Calculated properties

wolframite-type MoMnO4 [No. 13], -2.25% (001) biaxial strain
functional: r²SCAN
remark: doubtful
shortest distance from Mo to its first shell of neighbours: 1.793 Å
longest distance from Mo to its first shell of neighbours: 2.147 Å

Mo2ReS4Se2 [Cm]
functional: r2SCAN+D3(BJ)
shortest distance from Mo to its first shell of neighbours: 2.381 Å
longest distance from Mo to its first shell of neighbours: 2.531 Å

MoHfTi2C4 [No. 12]
functional: r²SCAN
shortest distance from Mo to its first shell of neighbours: 2.195 Å
longest distance from Mo to its first shell of neighbours: 2.207 Å

Pt2MoSe5Te [No. 8]
functional: r2SCAN+rVV10
shortest distance from Mo to its first shell of neighbours: 2.385 Å
longest distance from Mo to its first shell of neighbours: 3.063 Å

MoW5 [No. 12]
functional: r²SCAN
shortest distance from Mo to its first shell of neighbours: 2.743 Å
longest distance from Mo to its first shell of neighbours: 2.745 Å

Mo3Ti4 [No. 8]
functional: r²SCAN
shortest distance from Mo to its first shell of neighbours: 2.583 Å
longest distance from Mo to its first shell of neighbours: 3.358 Å

MoWNbSe6 [No. 8]
functional: r2SCAN+D3(BJ)
shortest distance from Mo to its first shell of neighbours: 2.530 Å
longest distance from Mo to its first shell of neighbours: 2.545 Å